Simulation summary

At the PET-OMat corrected by r²SCAN level, tetragonal Nd2ReO5 (I4/m, tetragonal) shows a mean linear thermal expansion from 300 K to 1200 K in dynamics under a potential corrected by DFT of 11.6 10⁻⁶/K, a size of the mean linear thermal expansion from 300 to 1200 K of 11.6 10⁻⁶/K and a largest less least expansion among the cell's axes, from 300 K to 1200 K, in dynamics under a potential corrected by DFT of 3.6 10⁻⁶/K.
At the PET-MAD corrected by r²SCAN+U level, Co2Nb4O13 (C2/m) (temperature: 1200) shows a mean linear thermal expansion from 300 K to 1200 K in dynamics under a potential corrected by DFT of 4.6 10⁻⁶/K, a largest less least expansion among the cell's axes, from 300 K to 1200 K, in dynamics under a potential corrected by DFT of 2.8 10⁻⁶/K and a size of the mean linear thermal expansion from 300 to 1200 K of 4.6 10⁻⁶/K.